At the r²SCAN level, KCuMoO4(OH) (Pnma) shows a bulk modulus K of 40 GPa.
At the r²SCAN level, Mg3TiPd2 (Fd-3m) shows an E_form of -0.49 eV per atom.
At the r2SCAN+U level, WMoO6 (P21/c) shows a net magnetic moment μ of 0.00 μ_B/atom.
At the HSE level, FeNb5O14 (C2/m) shows a calculated smallest direct gap of 3.39 eV.